DFT results

neutral loss of PH$_{3}$ on electron ionization of gaseous CuCl(PH$_{3}$) (products: CuCl⁺ + PH$_{3}$ + 2 e⁻) by r2SCAN-D4//ωB97X-D3(BJ) (remark: not checked against measurements) → reaction threshold energy from thermochemistry at 0 K 11.87 eV
gas-phase dissociative ionization e⁻ + CoCp(CO)(N2) → Co(CO)(N2) + Cp⁺ + 2 e⁻ by ωB97M-V//ωB97X-D3(BJ) (remark: not checked against measurements; a ground state's spin is unsure) → reaction threshold energy from thermochemistry at 0 K 11.26 eV
F⁻ + SiF⁺ ion-pair channel of gas-phase SiF$_{2}$ under electron impact by ωB97M-V//ωB97X-D3(BJ) (remark: not checked against measurements) → reaction threshold energy from thermochemistry at 0 K 10.49 eV
gas-phase dissociative electron attachment e⁻ + AsH(iPr) → As(iPr)⁻ + H by PBE0-D3(BJ)//ωB97X-D3(BJ) (remark: not checked against measurements) → reaction threshold energy from thermochemistry at 0 K 2.04 eV
dissociative electron attachment to gas-phase GeH$_{2}$Cl$_{2}$ yielding GeH$_{2}$Cl⁻ + Cl by CCSD(T)//ωB97X-D3(BJ) (remark: not checked against measurements) → reaction threshold energy from thermochemistry at 0 K 1.77 eV
gas-phase ion-pair formation e⁻ + ZrMe(OMe) → ZrMe⁺ + OCH3⁻ + e⁻ by ωB97M-V//ωB97X-D3(BJ) (remark: not checked against measurements; a ground state's spin is unsure) → reaction threshold energy from thermochemistry at 0 K 9.61 eV
the gas-phase dissociative electron attachment e⁻ + i-C4H10 → iPr + CH3⁻, parent molecule: isobutane by PBE0-D3(BJ)//ωB97X-D3(BJ) (remark: not checked against measurements) → reaction threshold energy from thermochemistry at 0 K 3.62 eV
electron-impact dissociative attachment of WOCl$_{3}$ gas forming WOCl$_{2}$ and Cl⁻ by B2GP-PLYP-D3(BJ)//ωB97X-D3(BJ) (remark: not checked against measurements; a ground state's spin is unsure) → reaction threshold energy from thermochemistry at 0 K 0.37 eV
the gas-phase dissociative electron attachment e⁻ + ZnEt(iBu) → ZnEt⁻ + iBu by r2SCAN-D4//ωB97X-D3(BJ) (remark: not checked against measurements) → reaction threshold energy from thermochemistry at 0 K 2.01 eV
gas-phase dissociative ionization e⁻ + GaBr3(NCMe) → GaBr2(NCMe) + Br⁺ + 2 e⁻, NCMe: acetonitrile by B2GP-PLYP-D3(BJ)//ωB97X-D3(BJ) (remark: not checked against measurements) → reaction threshold energy from thermochemistry at 0 K 15.48 eV
gas-phase dissociative electron attachment e⁻ + MoO2(Me-amd)2 → MoO(Me-amd)2⁻ + O, Me-amd: N,N'-dimethylacetamidinato by B2GP-PLYP-D3(BJ)//ωB97X-D3(BJ) (remark: not checked against measurements) → reaction threshold energy from thermochemistry at 0 K 6.03 eV
dissociative electron attachment to gas-phase CFClI yielding CClI⁻ + F by ωB97M-V//ωB97X-D3(BJ) (remark: not checked against measurements) → reaction threshold energy from thermochemistry at 0 K 2.37 eV
gas-phase reaction e + Sb(NH$_{2}$)$_{3}$ → NH$_{2}$⁺ + Sb(NH$_{2}$)$_{2}$ + 2e by CCSD(T)//ωB97X-D3(BJ) (remark: not checked against measurements) → reaction threshold energy from thermochemistry at 0 K 14.08 eV
gas-phase dissociative ionization e⁻ + CF3OCF=CF2 → CF3O⁺ (much stretched) + C2F3 + 2 e⁻, parent molecule: perfluoro(methyl vinyl ether) by r2SCAN-D4//ωB97X-D3(BJ) (remark: DFT may falsely share the charge between the ion's pieces) → reaction threshold energy from thermochemistry at 0 K 17.21 eV
the gas-phase dissociative ionization e⁻ + Ru(C2H4)(CO)2 → Ru(CO)2 + C2H4⁺ + 2 e⁻ by ωB97M-V//ωB97X-D3(BJ) (remark: not checked against measurements) → reaction threshold energy from thermochemistry at 0 K 11.73 eV
dissociative electron ionisation of an isolated GaH$_{2}$F molecule into GaHF⁺, atomic hydrogen and 2 outgoing electrons by r2SCAN-D4//ωB97X-D3(BJ) (remark: not checked against measurements) → reaction threshold energy from thermochemistry at 0 K 11.29 eV
electron-induced dipolar dissociation (DD) of an isolated As(SiH$_{3}$) molecule into [SiH$_{3}$]⁺ and As⁻ by B2GP-PLYP-D3(BJ)//ωB97X-D3(BJ) (remark: not checked against measurements) → reaction threshold energy from thermochemistry at 0 K 9.71 eV
gas-phase dissociative ionization e⁻ + Ni(C2Me2)(CO)3 → Ni(CO)3 + MeC≡CMe⁺ + 2 e⁻, C2Me2: 2-butyne by ωB97M-V//ωB97X-D3(BJ) (remark: not checked against measurements; the double hybrid and the other functionals disagree) → reaction threshold energy from thermochemistry at 0 K 9.75 eV
Cl⁻ + ZrCl$_{2}$(NCO)⁺ ion-pair channel of gas-phase ZrCl$_{3}$(NCO) under electron impact by ωB97M-V//ωB97X-D3(BJ) (remark: not checked against measurements) → reaction threshold energy from thermochemistry at 0 K 8.97 eV
gas-phase dissociative electron attachment e⁻ + GeMe2Cl → GeMe2 + Cl⁻ by B2GP-PLYP-D3(BJ)//ωB97X-D3(BJ) (remark: not checked against measurements; a structure keeps a stray imaginary mode) → reaction threshold energy from thermochemistry at 0 K -0.36 eV
neutral loss of NCO on electron ionization of gaseous PH$_{2}$(NCO) (products: PH$_{2}$⁺ + NCO + 2 e⁻) by CCSD(T)//ωB97X-D3(BJ) (remark: not checked against measurements) → reaction threshold energy from thermochemistry at 0 K 13.33 eV
gas-phase dipolar dissociation e⁻ + CrO$_{2}$Cl(NH$_{2}$) → CrO$_{2}$Cl⁻ + NH$_{2}$⁺ + e⁻ by r2SCAN-D4//ωB97X-D3(BJ) (remark: not checked against measurements; the double hybrid and the other functionals disagree) → reaction threshold energy from thermochemistry at 0 K 11.12 eV
dissociative electron attachment to gas-phase CHClI yielding CClI⁻ + H by ωB97M-V//ωB97X-D3(BJ) (remark: not checked against measurements) → reaction threshold energy from thermochemistry at 0 K 1.86 eV
process GeClI(g) + e⁻ → GeI(g) + Cl⁺(g) + 2e⁻ by r2SCAN-D4//ωB97X-D3(BJ) (remark: not checked against measurements) → reaction threshold energy from thermochemistry at 0 K 17.01 eV